rhombohedral As3PSn6 (R-3m, rhombohedral) by DFT-PBEsol => V/N 29.4 Å³ per atom
monoclinic LaNaO6Sn2 (C2/m, monoclinic) by DFT-PBE => V/N 18.2 Å³ per atom
monoclinic S8Ti5Tl (C2/m, monoclinic), +1.2% biaxial strain in the (001) plane by GFN1-xTB (tight binding) => V/N 17.9 Å³ per atom
trigonal Ge2SiSn (P3m1, trigonal), +1.5% uniaxial strain along [11-20] by PET-OMat-S (machine-learned potential) => V/N 26.3 Å³ per atom
rhombohedral AlGaN2 (R3m, rhombohedral), R3m order with 50% unlike pairs by SevenNet-0+D3(BJ) (machine-learned potential) => V/N 11.0 Å³ per atom
trigonal HfN3V2 (P-3m1, trigonal) by PET-OMAD-S (machine-learned potential) => V/N 9.5 Å³ per atom
Pt3CoGeSi3 (Pm) by MACE-MPA-0 (machine-learned potential) => V/N 14.7 Å³ per atom
rhombohedral Ge3N8Si3 (R3, rhombohedral), -4.5% biaxial strain in the (0001) plane by DFT-PBEsol => V/N 9.7 Å³ per atom